Calculated properties

## BaTiO3 with the perovskite structure, (001) film at +1% biaxial strain, space group Amm2
DFT-PBEsol results
remark: not checked against measurements
lowest Γ-point optical phonon frequency (20-atom cell, no LO-TO splitting): 52 cm^-1
highest Γ-point optical phonon frequency (20-atom cell, without LO-TO splitting): 767 cm^-1

## loss of one H atom from adsorbed CH2NH to the Ni/Si-terminated NiSi(111) surface, leaving CH2N* and H*
harmonic transition-state theory on optB88-vdW//rev-vdW-DF2 results
remark: the same calculation in rev-vdW-DF2 missed its lab check on barriers
log10 of the forward rate constant in s⁻¹ at 200 °C: -1.1
log10 of the forward rate constant in s⁻¹ at 300 °C: 1.4
log10 of the forward rate constant in s⁻¹ at 400 °C: 3.2
log10 of the site-normalized backward rate constant in s⁻¹ at unit coverages, 300 °C: -0.6
log₁₀ of the surface reaction probability per collision from the gas phase at 300 °C: 0.0

## gaseous MnO⁻, anion of: manganese monoxide
ωB97M-V//ωB97X-D3(BJ) results
ground-state multiplicity: 5

## amorphous-phase Si3N4, reaction Si-N + HF → Si-F + H-N of one molecule with one Si-N bond, before gas exposure, at one 1.63 Å bond chosen for a low TS, where the attacked Si is 4-fold coordinated by N and the leaving N is 2-fold coordinated by Si with a bond angle of 113°
r²SCAN+rVV10 results
remark: a learned potential made the glass
Bader charge on the attacked Si atom: 3.05 e
Bader charge on the leaving N atom: -2.21 e